Simulation summary

r2SCAN+rVV10 gives ZnSb2Te4 (R-3m) a ΔHf of -0.17 eV/atom.